Simulation summary

Q: What does rev-vdW-DF2 give for Zr3W3C5 [Cm]?
A: The mean density of states in a window of roughly ±0.4 eV centred on EF is 0.379 states/eV per atom.

Q: What does r2SCAN meta-GGA give for Fe4Pt3Ni7 [P4/mmm]?
A: The mean density of states in a window of roughly ±0.4 eV centred on EF is 0.861 states/eV per atom, the spin polarization near the Fermi level is -58.65 % and the max. atomic spin moment ms is 2.976 μ_B.

Q: What does DFT (PBEsol) give for Hf6ZrN7 [C2/m]?
A: The mean density of states in a window of roughly ±0.4 eV centred on EF is 0.306 states/eV per atom.

Q: What does HSE06 hybrid DFT give for La2AlSi [Pmc21]?
A: The mean density of states in a window of roughly ±0.4 eV centred on EF is 0.712 states/eV per atom.

Task: estimate the r2SCAN+SOC result for Ag(Rh) (9-fold site) in ZrRhSn [P-62c] (1 in 12).
Answer: mean density of states in a window of roughly ±0.4 eV centred on EF 0.376 states/eV per atom

Q: What does DFT (PBEsol) give for Fe(Rh) in ScHfRhZn [F-43m] (1 in 8)?
A: The mean density of states in a window of roughly ±0.4 eV centred on EF is 0.676 states/eV per atom.

Q: What does r2SCAN meta-GGA give for Sn substituting for Pb in SrYPb6 [Fm-3m] (1 in 24) (remark: doubtful)?
A: The mean density of states in a window of roughly ±0.4 eV centred on EF is 0.425 states/eV per atom.

Q: What does DFT (PBEsol) give for In(Au)^0 in SrAu2In [P63/mmc] (32-atom cell)?
A: The mean density of states in a window of roughly ±0.4 eV centred on EF is 0.443 states/eV per atom.

Q: What does DFT-LDA give for S(Te) in rock-salt GaTe [Fm-3m] (1 in 27) (remark: doubtful)?
A: The mean density of states in a window of roughly ±0.4 eV centred on EF is 0.457 states/eV per atom.

Q: What does HSE06 hybrid DFT give for Zr4C3P [P63/mmc]?
A: The mean density of states in a window of roughly ±0.4 eV centred on EF is 0.157 states/eV per atom.

Task: estimate the OFR2 result for Pb(In) in Au4Zn3In [Pmma] (1 in 4).
Answer: mean density of states in a window of roughly ±0.4 eV centred on EF 0.265 states/eV per atom

Task: estimate the HISS result for a neutral As-on-P antisite (site 6 of 6) in TaNb3AsP3 [Cm] (32-atom cell).
Answer: mean density of states in a window of roughly ±0.4 eV centred on EF 0.128 states/eV per atom

Task: estimate the r2SCAN meta-GGA result for Cd(Ag) (10-fold site) in SrAuAg2 [R3m] (1 in 16).
Answer: mean density of states in a window of roughly ±0.4 eV centred on EF 0.315 states/eV per atom

Q: What does r2SCAN meta-GGA give for IrRh2Co4 [C2/m]?
A: The mean density of states in a window of roughly ±0.4 eV centred on EF is 0.996 states/eV per atom, the spin polarization near the Fermi level is -50.48 % and the max. atomic spin moment ms is 2.052 μ_B.

Q: What does r2SCAN+SOC give for V(Ta)^0 in TaPd6Bi [P4/mmm] (32-atom cell)?
A: The mean density of states in a window of roughly ±0.4 eV centred on EF is 0.418 states/eV per atom.

Q: What does r2SCAN meta-GGA give for Li(Fe) (site 1 of 3) in FeGa [R-3m] (1 in 13)?
A: The mean density of states in a window of roughly ±0.4 eV centred on EF is 0.448 states/eV per atom, the spin polarization near the Fermi level is -54.67 %, the cell spin magnetic moment is 27.93 μ_B and the max. atomic spin moment ms is 2.659 μ_B.

Task: estimate the BLYP result for La(Hf) in Co2HfSi2 [I4/mmm] (1 in 5).
Answer: mean density of states in a window of roughly ±0.4 eV centred on EF 0.603 states/eV per atom

Task: estimate the HSE06 hybrid DFT result for Cu substituting for Ag in La6AuAg [C2/m] (1 in 4).
Answer: mean density of states in a window of roughly ±0.4 eV centred on EF 1.074 states/eV per atom

Task: estimate the HSE12s result for Br(S) in Pt2AgS4 [I41/amd] (1 in 16).
Answer: mean density of states in a window of roughly ±0.4 eV centred on EF 0.286 states/eV per atom

Q: What does DFT (PBEsol) give for Sn(Al) in Fe7Al4Ge6 [Im-3m] (1 in 8)?
A: The mean density of states in a window of roughly ±0.4 eV centred on EF is 0.610 states/eV per atom, the spin polarization near the Fermi level is -64.23 %, the cell spin magnetic moment is 16.68 μ_B and the max. atomic spin moment ms is 1.606 μ_B.

Q: What does rev-vdW-DF2 give for a neutral vanadium antisite on the Ge site in V6Ge2P [P31m] (27-atom cell)?
A: The mean density of states in a window of roughly ±0.4 eV centred on EF is 0.793 states/eV per atom.

Task: estimate the HSE06 hybrid DFT result for Te(Se) (4-fold site) in Co4GaSe8 [I-4m2] (1 in 16).
Answer: mean density of states in a window of roughly ±0.4 eV centred on EF 0.298 states/eV per atom

Task: estimate the r2SCAN meta-GGA result for As(Sb) (next to 2 Ga and 2 In) in ordered In0.2Ga0.8P0.4Sb0.6 [Cm] (1 in 9) (remark: doubtful: the average over energy may be far from the value at the Fermi level itself, and can even change the other way).
Answer: mean density of states in a window of roughly ±0.4 eV centred on EF 0.016 states/eV per atom

Task: estimate the r2SCAN+SOC result for Sr2Au3AgAl4 [C222].
Answer: mean density of states in a window of roughly ±0.4 eV centred on EF 0.449 states/eV per atom

Q: What does SCAN give for La2Y2LuP5 [C2/m]?
A: The mean density of states in a window of roughly ±0.4 eV centred on EF is 0.088 states/eV per atom.

Task: estimate the HSE06 hybrid DFT result for Ag(Pt) in PtGe2 [Pnnm] (1 in 8).
Answer: mean density of states in a window of roughly ±0.4 eV centred on EF 0.264 states/eV per atom

Q: What does vdW-DF-cx give for Mg(Ni) in ZrNi2Si2 [I4/mmm] (1 in 10)?
A: The mean density of states in a window of roughly ±0.4 eV centred on EF is 0.500 states/eV per atom.

Q: What does TM give for Ba3Sc2TaO9 [P-3m1]?
A: The mean density of states in a window of roughly ±0.4 eV centred on EF is 0.552 states/eV per atom.

Q: What does HLE17 give for CaAu4Al8 [I4/mmm]?
A: The mean density of states in a window of roughly ±0.4 eV centred on EF is 0.309 states/eV per atom.

Q: What does HSEsol give for Ni6TiSi4 [P-6m2]?
A: The mean density of states in a window of roughly ±0.4 eV centred on EF is 0.347 states/eV per atom.

Task: estimate the r2SCAN+rVV10 result for RuPdGaAl [Pmmm].
Answer: mean density of states in a window of roughly ±0.4 eV centred on EF 0.284 states/eV per atom

Q: What does r2SCAN+rVV10 give for Si(Sn)^0 (site 4 of 5) in Si6GeSn5 [Cm] (36-atom cell)?
A: The mean density of states in a window of roughly ±0.4 eV centred on EF is 0.086 states/eV per atom.